Task: estimate the DFT-r2SCAN result for Cu3TaTe4 [P-43m].
Answer: net magnetic moment μ 0.00 μB per atom

Q: What does r2SCAN+rVV10 give for rhombohedral Th5As4Te [R-3m]?
A: The K0 is 102 GPa.

Q: What does DFT-HSE06 give for LaTaO4 [Cmc21]?
A: The calculated E_gap is 4.90 eV.

Q: What does r2SCAN+rVV10 give for the (0001) facet of trigonal ScNi2In2 [P-3m1] (no spin)?
A: The workfunction is 4.18 eV.

Q: What does HSE06 with spin-orbit coupling give for rhombohedral Bi3InSe6 [R3m]?
A: The Rashba contribution to the spin texture at the valence band edge (HSE06) is 100 %.

Task: estimate the DFT-HSE06 result for tetragonal HgZnS2 [P-4m2].
Answer: calculated direct gap Eg^dir 1.57 eV

Task: estimate the r2SCAN+rVV10 result for tetragonal germanium ditelluride (GeTe2) [I-42d].
Answer: net magnetic moment μ 0.00 μB per atom

Task: estimate the DFT-HSE06 result for cubic Cs2NaAsBr6 [Fm-3m].
Answer: calculated direct gap Eg^dir 3.44 eV

Task: estimate the DFT-r2SCAN result for tetragonal CuMg2GaSe4 [I-42m].
Answer: cell volume per atom 24.0 Å3/atom

Task: estimate the an optimally tuned hybrid (PBE-based) result for Li2CuSb [F-43m].
Answer: tuned SR EXX fraction 22.6 % and second central moment of the Wannier function used in the tuning procedure 4.29 Å²

Task: estimate the r2SCAN+U result for Ga2V4O11 [P-1] (remark: without LO-TO splitting).
Answer: highest optical phonon frequency at Γ 890 1/cm

Q: What does DFT-r2SCAN give for triclinic TlV2Cl8 [P-1]?
A: The formation energy from the elements is -1.46 eV per atom.

Q: What does DFT-HSE06 give for rhombohedral Ba2HgO3 [R-3m]?
A: The calculated E_gap is 3.56 eV.

Q: What does r2SCAN+rVV10 give for tetragonal BaPb2Bi2 [I4/mmm]?
A: The formation energy from the elements is -0.42 eV per atom.

Q: What does DFT-r2SCAN give for Ge3Te4 [R-3m]?
A: The elastic shear modulus is 7 GPa and the Young's modulus of elasticity is 19 GPa.

Q: What does DFT-r2SCAN give for the (010) surface of BaSbO2Cl [Cmcm] (remark: may be polar)?
A: The specific surface energy is 1.20 J/m2.